Computed values

With r2SCAN+rVV10//rev-vdW-DF2, we obtain for Ru(CH2CHCHCH2)* → Ru(CH2CHCHCH)* + H* on Ru(0001) (remark: the same calculation in rev-vdW-DF2 missed its lab check) a transition-state energy relative to the adsorbed reactant of 0.37 eV.
Calculations on the reaction MoCp(NO)* → Mo(Cp)* + NO* on Mo(321) with r2SCAN+rVV10//rev-vdW-DF2 (remark: the same calculation in rev-vdW-DF2 missed its lab check; a lower path, on which other bonds change too, may exist) yield a transition-state energy relative to the adsorbed reactant of 0.86 eV.